| Crystal | Functional | Work of interfacial separation [J m⁻²] | Shortest nearest-neighbour distance across the interface [Å] | Work function difference (TaB minus Tc) [eV] |
|---|---|---|---|---|
| Tc(10-10) with a TaB(001) overlayer | r²SCAN+rVV10 | 5.94 | 2.04 | -0.893 |